Simulation summary

[MACE-MPA-0 (machine-learned potential)] orthorhombic Li2 Nb1 O6 Ta1 [Pmm2, no. 25]: volume = 13.0 Å³/atom
[PBEsol] A15 V3Ga [Pm-3n], spins ferromagnetic (remark: doubtful): volume = 13.2 Å³/atom
[PBE] trigonal As2 Ga1 Sc1 [P3m1, no. 156], under an applied pressure of 4 GPa: volume = 24.9 Å³/atom
[PET-OMAD-S (machine-learned potential)] trigonal Al1 As3 In2 [P3m1, no. 156]: volume = 26.4 Å³/atom
[PET-OMat-S (machine-learned potential)] monoclinic As5 Ga1 In5 N1 [Cm, no. 8], -0.75% uniaxial strain parallel to [001]: volume = 25.9 Å³/atom
[PET-OMAD-S (machine-learned potential)] orthorhombic N3 Nb2 Ta1 [Pmn21, no. 31], (001) in-plane biaxial strain of -0.8%: volume = 10.5 Å³/atom
[PBEsol] orthorhombic Ag3 Au1 Sn4 [Pmma, no. 51]: volume = 22.5 Å³/atom
[r2SCAN+D3(BJ)] monoclinic Pt3 Se2 Te4 [Cm, no. 8]: volume = 23.5 Å³/atom
[PET-OMat-S (machine-learned potential)] shandite Co3InSnS2: volume = 15.7 Å³/atom
[optB88-vdW] trigonal Ga3 In1 S3 Se1 [P3m1, no. 156], (0001) in-plane biaxial strain of +1.6%: volume = 25.2 Å³/atom
[PBEsol] Ti2MoPtSi4 [Pm]: volume = 14.4 Å³/atom
[PBEsol] CuAu-ordered Ga0.5Al0.5N: volume = 10.9 Å³/atom